Th2MoO5 (I4/m) by r2SCAN, at 0 K, by one route => spontaneous polarisation 0 μC/cm²